Calculated properties

r²SCAN+rVV10 gives the reaction MoO2Cl2 → MoOCl2* + O* at a full inhibitor layer of phenol (bound by phenol → C6H5O* + ½ H2; 2.6 per nm²) on clean molybdenum (110) surface (1.54 nm² supercell) (remark: not checked against measurements) a reaction energy (from the separated reactants to the adsorbed products) of -1.57 eV.
r²SCAN+rVV10 predicts that the reaction O-H* + Ru(EtCp)(NC4H4) → O-Ru(EtCp)* + pyrrole (Ru(EtCp)(NC4H4) = (ethylcyclopentadienyl)(pyrrolyl)ruthenium) at a full inhibitor layer of acetic acid (bound by AcOH + OH* → C2H3O2* + H2O; 3.4 per nm²) on non-crystalline SiO₂ with 4.1 surface OH groups per square nanometer (1.45 nm² supercell) (remark: not checked against measurements; from a constrained structure, not a true saddle; one patch of a glass that a learned potential made; the slab has a lower form) has a transition-state energy (relative to the separated reactants) of 1.63 eV, an activation barrier (from the adsorbed state) of 2.38 eV and a shift of the transition-state energy by the inhibitor (inhibited less uninhibited surface, each at its best site) of 2.09 eV.
ωB97M-V//ωB97X-D3(BJ) gives gas-phase CuCl⁺ production via e⁻ + CuCl(C₂H₄) → CuCl⁺ + C₂H₄ + 2e⁻ (remark: not checked against measurements) a thermochemical threshold energy at 0 K of 11.61 eV.
transition-state theory on rev-vdW-DF2//r²SCAN+rVV10 predicts that the reaction OH* + aniline → NHPh* + H2O on m-ZrO₂(-111) hydroxylated with 4.5 bridging OH nm⁻² (1.33 nm² periodic slab, gas held at 10 Pa) (remark: this method missed its lab check on sticking probabilities) has a log10 of the reaction probability per collision (250 °C) of -2.3.
r²SCAN+rVV10 predicts that the etch step *In + *OH + HBr(g) → *In-Br + H2O(g) (HBr turning OH into H2O, with its Br going to In; once the site has reacted with 1 HBr) on bare amorphous InGaZnO₄ surface (1.16 nm² surface cell) (remark: not checked against measurements; one patch of a glass that a learned potential made; other bonds change too; the reference surface relaxed to a lower form) has a reverse barrier (from the adsorbed products) of 1.30 eV and an overall barrier (largest rise from any state to a later one, desorption included) of 1.31 eV.
r²SCAN+rVV10 gives copper atom replacing tungsten in a free-standing 2H-WS₂ monolayer (remark: not checked against measurements) a formation energy when neutral (from fcc Cu and bcc W) of 5.71 eV.
ωB97M-V//ωB97X-D3(BJ) gives the gas-phase dissociation GeHMeCl2⁻ → GeHCl2 + CH3⁻ (remark: not checked against measurements) a dissociation energy at 0 K of 4.11 eV.
LAK on r²SCAN geometries gives a Zn atom (with a share of the trapped electrons; neighbours O at 2.02, 2.03 and 2.47 Å; nearest metal Zn at 2.41 Å; 2.78 Å from the defect) at interstitial H (charge -1; as a hydroxyl; nearest metals Ga at 2.5 Å, Ga at 2.5 Å, Zn at 2.5 Å, Zn at 2.6 Å and Zn at 2.8 Å) in amorphous Ga-Zn mixed oxide with a molar Ga-to-Zn ratio of 1:1 (remark: such values missed their lab check; a learned potential made the glass; metals trap two of the electrons, and in HSE06 such forms are almost never as stable as charge +1; the sign means little, as η is near 1) a quadrupole coupling C_Q of ⁶⁷Zn of -33.0 MHz and a field-gradient asymmetry η of 0.93.
HSE06 (relaxed in HSE06) + transition-state theory with r²SCAN prefactors gives oxygen vacancy (V_O) in amorphous indium gallium zinc oxide with In:Ga:Zn = 5:1:6 (number of atoms: 162, sample index: 7) (remark: a learned potential made the glass; not checked against measurements; the highest saddle's energy is only estimated; corrected for the glass's own relaxation) a log10 of the defect's diffusivity in cm²/s (charge +2, at 100 °C) of -19.0, a log10 of the defect's diffusivity in cm²/s (charge +2, at 200 °C) of -15.3, a log10 of the defect's diffusivity in cm²/s (charge +2, at 300 °C) of -12.9 and a log10 of the defect's diffusivity in cm²/s (charge +2, at 400 °C) of -11.2.
HSE06 predicts that oxygen vacancy near the Al₂O₃/GaN(0001) interface (GaN(000-1)/a-Al₂O₃, N face, interface 2, 1.1 Å into a-Al₂O₃, site coordinated by 3 Al) (remark: one site in one model; one charge is only metastable; the glass itself may hold the carrier; the defect moves or rebonds away from this site; not converged with the cell's size; this method missed its lab check) has a transition level above valence band of GaN (-1/-2) of 4.11 eV, a transition level below conduction band of GaN (-1/-2) of -0.89 eV, a transition level above valence band of amorphous Al2O3 (-1/-2) of 5.43 eV and a transition level below conduction band of amorphous Al2O3 (-1/-2) of 0.01 eV.
r²SCAN + a Boltzmann size-effect model gives LuPd₂Si₂ [I4/mmm, No. 139] (monocrystalline with (111) top facet, current flow along [1-10], zero surface specularity) (remark: not checked against measurements; its bulk resistivity comes from a calculation that missed its lab check) a thin-film resistivity at 295 K (5 nm thick) of 33.0 μΩ cm, a thin-film resistivity at 295 K (10 nm thick) of 27.7 μΩ cm and a thin-film resistivity at 295 K (20 nm thick) of 24.8 μΩ cm.
r2SCAN predicts that an In atom (neighbours O at 2.11, 2.14, 2.15, 2.19 and 2.23 Å; nearest metal Zn at 3.05 Å; 1.65 Å from the defect) at an O vacancy (charge +2; the missing O was bonded to 2 In and 2 Zn; nearest metals In at 1.6 Å, Zn at 2.8 Å, In at 2.8 Å, Zn at 3.2 Å and Zn at 3.2 Å) in amorphous In-Zn mixed oxide with a molar In-to-Zn ratio of 1:3 (remark: not checked against measurements; a learned potential made the glass; includes a lasting rearrangement of the glass; without the cell's charged background, about 0.2 eV higher per unit of positive charge; with the core hole its sign may differ) has an initial-state In 1s binding-energy shift (relative to its element's mean in the defect-free film) of 0.66 eV and an initial-state In 1s binding-energy shift (relative to the same atom without the defect) of 0.58 eV.
PBEsol gives wurtzite GaN with Sc on 25% of the cation sites ((0001) film at +2% biaxial strain, one quasi-random Ga36Sc12N48 cell, single domain) (remark: the same calculation in r2SCAN+rVV10 missed its lab check) a piezoelectric constant d33,f of a clamped film (along its normal) of 9.65 pm/V.
RPBE//rev-vdW-DF2 gives the fragmentation of surface-bound MoO(HCl)(NH) into surface-bound MoO(NH) and HCl on the (001) face of beta-Mo₂N terminated by molybdenum and nitrogen (remark: this method puts whole depositions too far uphill) a reaction energy (each species adsorbed separately) of 0.04 eV.
r²SCAN+rVV10//rev-vdW-DF2 gives the elementary step Si₃H₈* → SiH₃SiH₂* + SiH₃* on Si-terminated RhSi(011) in the MnP structure (b < a < c setting) (remark: the same calculation in rev-vdW-DF2 missed its lab check; it probably has a faster way to split; only an estimate, as no saddle converged) an activation barrier from the adsorbed reactant of 0.92 eV and an energy of the transition state relative to the gas-phase reactant of -0.43 eV.
HSE06 on r²SCAN geometries gives an O atom (bonded to 1 Ga and 3 Zn; 3.55 Å from the defect) at interstitial H (charge -1; as a hydroxyl; nearest metals Zn at 2.4 Å, Ga at 2.4 Å, Zn at 2.6 Å, Ga at 2.9 Å and Zn at 3.2 Å) in amorphous oxide with a metal composition of In:Ga:Zn = 1:3:6 (remark: such values missed their lab check; a learned potential made the glass; it may ionize in a larger cell; metals trap two of the electrons, and in HSE06 such forms are almost never as stable as charge +1) a quadrupole coupling C_Q of ¹⁷O of -3.34 MHz.